Ag4Br2I5Cl [Cm] was studied in r2SCAN+D3(BJ), where its mean interatomic distance between chlorine and its 2 nearest neighbouring atoms equals 2.486 Å and its mean interatomic distance between iodine and its 2 nearest neighbouring atoms equals 2.791 Å.